When cubic Mg2Sn is calculated with vdW-DF2, the min. optical phonon freq. at Γ (imag. as negative) is 155.4 cm^-1.

We ran SevenNet-l3i5+D3(BJ) (machine-learned potential) on rhombohedral YAlO3 in R32 and found that its min. optical phonon freq. at Γ (imag. as negative) is 130.0 cm^-1.

When B27 TiSi (uniaxially strained by +3% along [001]) is calculated with PET-OMat-S (machine-learned potential), the min. optical phonon freq. at Γ (imag. as negative) is 155.4 cm^-1.

When hexagonal Cd3SeTe2 in P63mc is calculated with Stillinger-Weber (force field), the min. optical phonon freq. at Γ (imag. as negative) is 26.98 cm^-1.

We ran PET-MAD-S 1.6 (machine-learned potential) on rhombohedral GeTe (+0.8% equibiaxial strain in (0001)) and found that its min. optical phonon freq. at Γ (imag. as negative) is 104.4 cm^-1.

When monoclinic PdNi3Ge4 in Pm is calculated with SevenNet-0 (machine-learned potential), the min. optical phonon freq. at Γ (imag. as negative) is 64.28 cm^-1.

We ran PET-MAD-S 1.6 (machine-learned potential) on tetragonal W7Re in P-4m2 and found that its min. optical phonon freq. at Γ (imag. as negative) is 96.34 cm^-1.

When monoclinic MgSnZn2O4 in C2/m is calculated with SevenNet-0 (machine-learned potential), the min. optical phonon freq. at Γ (imag. as negative) is -133.5 cm^-1.

We ran PET-OMat-S (machine-learned potential) on Ni3HgO4 in Pm-3n and found that its min. optical phonon freq. at Γ (imag. as negative) is 41.99 cm^-1.

We ran PBEsol on rock-salt ScN (-0.75% equibiaxial strain in (001)) and found that its min. optical phonon freq. at Γ (imag. as negative) is 285.1 cm^-1.

We ran PBE on trigonal RbAu3Se2 in P-3m1 (uniaxially strained by +1.5% along [0001]) and found that its min. optical phonon freq. at Γ (imag. as negative) is 24.96 cm^-1, its average electronic part of the relative permittivity is 5.646 and its zero-frequency electronic refractive index (directional average) is 2.376.

We ran PBE on cubic Mg3ZnO4 in Pm-3m (-1% equibiaxial strain in (001)) and found that its min. optical phonon freq. at Γ (imag. as negative) is 171.8 cm^-1.

We ran PBEsol on tetragonal TaSi2 in I4/mmm and found that its min. optical phonon freq. at Γ (imag. as negative) is 269.1 cm^-1.

We ran r2SCAN+rVV10 on graphite (C) in P63/mmc (+1.12% shear strain between [1-100] and [11-20]) and found that its min. optical phonon freq. at Γ (imag. as negative) is 49.12 cm^-1.

When orthorhombic YScGaN3 in Imm2 is calculated with SevenNet-l3i5 (machine-learned potential), the min. optical phonon freq. at Γ (imag. as negative) is -153.2 cm^-1.

We ran MACE-MPA-0 (machine-learned potential) on tetragonal Y2RhZn in P4/mmm (-3% equibiaxial strain in (001)) and found that its min. optical phonon freq. at Γ (imag. as negative) is 85.93 cm^-1.